compound; symmetry; case; method; remark; result
HfZrO4; Pc, No. 7; Au_Hf, total magnetization (μB): 0 for q = -1, 1 for q = -2; r2SCAN; this method missed its lab check; "transition level above valence band (-1/-2) 2.31 eV; transition level below conduction band (-1/-2) 2.16 eV"
(Zn,W)-codoped Hf0.5Zr0.5O2 in the non-polar Pbcn phase, with Zn on 3.12% and W on 3.12% of cation sites; -; 0 GPa, Hf15Zr15ZnWO64 quasirandom supercell, single configuration; HSE06 on r2SCAN+rVV10 geometries; not checked against measurements; "highest filled level relative to the polar Pca21 phase's (aligned at the anions) -0.21 eV; lowest empty level relative to the polar Pca21 phase's (aligned at the anions) 0.24 eV"